Computed values

| formula | symmetry | case | method | remark | top zone-centre optical mode [cm-1] |
|---|---|---|---|---|---|
| hexagonal niobium molybdenum carbide (NbMoC$_2$) | P$\bar{6}$m2, #187 | - | HSEsol | without LO-TO splitting | 748 |
| Cu5PtNi2 | I4/mmm | - | PBEsol | without LO-TO splitting | 273 |
| tetragonal silver scandium selenide (AgScSe$_2$) | P4$_2$/m, #84 | - | PBEsol | without LO-TO splitting | 361 |
| L10 NiFe | - | at 2 GPa | r2SCAN | without LO-TO splitting | 311 |
| orthorhombic hafnium molybdenum arsenide (Hf$_2$MoAs$_6$) | C222, #21 | - | PET-OMAD-S (machine-learned potential) | without LO-TO splitting | 215 |
| monoclinic C$_{13}$H$_{10}$P$_4$O$_5$ | C2, #5 | - | rVV10 | without LO-TO splitting | 3137 |
| YPd2Zn3 | P6/mmm | - | HSE06 | without LO-TO splitting | 252 |
| rhombohedral potassium cadmium mercury antimonide (KCd$_2$Hg$_2$Sb$_3$) | R$\bar{3}$m, #166 | - | PET-MAD-S 1.6 (machine-learned potential) | without LO-TO splitting | 144 |
| hexagonal intermetallic MgYCu$_2$ | P6$_3$/mmc, #194 | - | SevenNet-0 (machine-learned potential) | without LO-TO splitting | 225 |
| monoclinic strontium oxide (SrO$_4$) | P2/m, #10 | - | LDA | without LO-TO splitting | 1367 |
| hexagonal intermetallic Mg$_4$IrPtIn$_2$ | P$\bar{6}$m2, #187 | - | PBEsol | without LO-TO splitting | 306 |
| tetragonal magnesium sodium tin sulfide (MgNa$_2$SnS$_4$) | I$\bar{4}$, #82 | - | PET-OMat-S (machine-learned potential) | doubtful: it relaxed to a cell whose proportions differ from the given one's by over 8%; without LO-TO splitting | 339 |
| tetragonal intermetallic Hg$_4$AgAl$_3$ | P4/mmm, #123 | - | PBEsol | without LO-TO splitting | 193 |
| Ca2AuP | R3m | - | PET-OMat-S (machine-learned potential) | without LO-TO splitting | 248 |
| hexagonal intermetallic Hf$_3$Co$_2$Cu$_3$ | P$\bar{6}$2m, #189 | - | SevenNet-0 (machine-learned potential) | doubtful: it relaxed to a cell whose proportions differ from the given one's by over 8%; without LO-TO splitting | 208 |
| tetragonal intermetallic NbZn$_2$Co | P4/mmm, #123 | - | HSE06 | without LO-TO splitting | 295 |
| Cd8SeS3Te4 | C2 | - | PET-OMat-S (machine-learned potential) | without LO-TO splitting | 248 |
| tetragonal ordered Sr$_{0.8}$Ba$_{0.2}$S | I4/mmm, #139 | - | PBEsol | without LO-TO splitting | 262 |
| monoclinic intermetallic Ta$_2$Fe$_3$Ni$_4$ | C2/m, #12 | - | SevenNet-l3i5 (machine-learned potential) | without LO-TO splitting | 229 |
| monoclinic Zn$_2$Hg$_4$SeTe$_5$ | Cm, #8 | - | PET-MAD-S 1.6 (machine-learned potential) | without LO-TO splitting | 177 |
| rhombohedral VRb$_3$SeTe$_3$ | R3m, #160 | - | PBEsol | without LO-TO splitting | 373 |
| trigonal ZnHgSeTe | P3m1, #156 | - | Stillinger-Weber (force field) | without LO-TO splitting | 302 |
| Ta2NbGe2 | P4/mbm | - | MACE-MPA-0 (machine-learned potential) | without LO-TO splitting | 250 |
| KTcCl6 | R-3m | - | PBEsol | without LO-TO splitting | 366 |